| compound | system | method | remark | result |
|---|---|---|---|---|
| clean (0001) surface of ruthenium | surface Ru atom (bonded to H and 9 Ru; level with the adsorbate-free surface's top heavy atom; one of 4 alike) beside reacted H2Se (split into Se (on Ru) and 2 × H (on Ru)), surface coverage 0.99 nm⁻² | r2SCAN ΔSCF on r2SCAN+rVV10 geometries | its lab check passed, but had no case like this; other products may be lower | Ru 3d5/2 XPS peak position on a Fermi-referenced binding-energy scale calibrated with one measured line 279.69 eV; Ru 3d5/2 core-level shift with respect to the substrate line -0.30 eV; initial-state contribution to the Ru 3d5/2 core-level shift relative to the substrate peak -0.23 eV; final-state contribution to the Ru 3d5/2 core-level shift relative to the substrate peak -0.07 eV |
| pristine RuAl(110) | surface Ru atom (bonded to 6 Al and 4 Ru, and to Cl of the adsorbate; 0.1 Å above the adsorbate-free surface's top heavy atom; one of 5 alike) beside reacted TiCl4 (split into Cl3Ti (on Al and Ru) and Cl (on Al and Ru)), surface coverage 1.00 nm⁻² | r2SCAN ΔSCF on r2SCAN+rVV10 geometries | its lab check passed, but had no case like this; its calibration, in a metal, may not carry over; other products may be lower | Ru 3d5/2 XPS peak position on a Fermi-referenced binding-energy scale calibrated with one measured line 278.63 eV |